Computed values

dissociation of adsorbed cyclo[CH2CH2CH2CH2CH2CH] into cyclo[CH2CH2CH2CH2CHCH]* and H* on Rh(100)
functional: rev-vdW-DF2
remark: not checked against measurements
reaction energy (each species adsorbed separately): -0.38 eV

the reaction dmap* → CH3CHCH2N(CH3)CH3* + O* on Al-terminated Ni2Al3(10-11), dmap: 1-dimethylamino-2-propoxide
functional: rev-vdW-DF2
remark: not checked against measurements
reaction energy (each species adsorbed separately): -1.60 eV

the reaction NiCl2* + Al* → AlCl* + NiCl* on Al-terminated NiAl(100)
functional: rev-vdW-DF2
remark: this method puts whole depositions too far uphill
reaction energy (each species adsorbed separately): 0.16 eV